Calculated properties

CH3CH2I* → CH3CHI* + H* on Rh(111) already carrying 6.0 × 10¹⁴ Cl adatoms/cm², 1.01 nm² surface supercell by RPBE//rev-vdW-DF2 (remark: the clean surface's value is doubtful) => TS energy shift, covered minus clean surface, gas-referenced 1.16 eV
H2O* → OH* + H* on Ru(0001) with 2.9 trimethylenemethane units per nm² preadsorbed, 1.02 nm² cell, tmm: trimethylenemethane by RPBE//rev-vdW-DF2 (remark: it binds differently on the clean surface) => TS energy shift, covered minus clean surface, gas-referenced 0.49 eV
CH3CH2OH(ads) → CH3CH2O(ads) + H(ads) on Mo(110) at a C6H6 precoverage of 1.7 nm⁻², 1.75 nm² surface supercell by optB88-vdW//rev-vdW-DF2 (remark: the same calculation in rev-vdW-DF2 missed its lab check on clean surfaces' barriers; the clean surface's cell may differ in width) => TS energy shift, covered minus clean surface, gas-referenced 0.03 eV
surface reaction Ir(CH2CHCH2)(CO)3(ads) → Ir(CO)3(ads) + CH2CHCH2(ads) on Ir(111) at an initial CH2CHCH2 coverage of 3.1 nm⁻², 1.61 nm² surface supercell by rev-vdW-DF2 (remark: this method missed its lab check on clean surfaces' barriers; the barrier may be far too high, as the path may not begin at the reactant's lowest pose; the clean surface was searched harder than the layer) => TS energy shift, covered minus clean surface, gas-referenced 1.05 eV